Computed values

Calculations on TlTe (thallium monotelluride) (#140) with r2SCAN+rVV10 yield an E_form of -0.26 eV per atom.

With r2SCAN, we obtain for hexagonal LiBH4 (P63mc) a theoretical density of 0.66 g/cc, a decomposition energy (negative if stable) of 35 meV/atom and a cohesive energy of the solid of 3.19 eV per atom. In experiments on LiBH4 (phase not stated), the density is 0.66 g/cm³ (298 K, orthorhombic).

Calculations on Si₁₆Sb₆As₃₂Te₉ (#147) with r2SCAN+rVV10 yield a theoretical density of 4.72 g/cc, a decomposition energy (negative if stable) of 39 meV/atom and a cohesive energy of the solid of 3.47 eV per atom.

Calculations on Na₂TiN₂ (#132) with HSE06 yield a volume per atom of 18.4 Å3/atom.

Calculations on CaFe₁₁O₁₆ (#115) with HSE06 yield a largest site-resolved magnetic moment of 3.97 μ_B and a magnetisation μ0M of 0.83 T.

Calculations on Cs₂PbMnF₆ (#166) with r2SCAN+U yield a total magnetic moment per atom of 0.00 μ_B/atom.

Calculations on GdPd2Al3 (P6/mmm) with PBE yield a total magnetic moment per atom of 0.00 μ_B/atom.

Calculations on LiCr₂F₆ (#5) with r2SCAN yield a theoretical minimum direct band gap of 0.56 eV.